Calculated properties

Within r2SCAN meta-GGA, Cs2SnBr2F2 [Pnma] is found to have a mean refractive index change per unit pressure of 59.41 10⁻³ per GPa, a largest stress-optical coefficient of 19.71 per TPa, a maximum acousto-optic figure of merit M$_{2}$ for longitudinal waves of 90.30 10⁻¹⁵ s³/kg and a max. Brillouin FOM (n⁷p²/ρv) of 532.2 10⁻⁹ m² s/kg.
Within r2SCAN meta-GGA, Pd$_{2}$AgZn [I4/mmm] (spin-orbit: if heavy) (remark: relaxed again into space group Fm-3m) is found to have a 300 K resistivity of 8-nm-wide square nanowires from r2SCAN, corrected for spin-orbit interaction where applicable of 25.9 μΩ cm.
Within DD-r²SCANH with spin-orbit coupling, CsInTe$_{2}$ [I4/mcm] is found to have a difference between the lowest direct and fundamental band gaps (E$_{dir}$ − E$_{g}$) in DD-r2SCANH of 0.73 eV.
Within PBE0, Lu$_{2}$HfO$_{5}$ [Cmcm] is found to have a theoretical E$_{g}$ of 6.43 eV.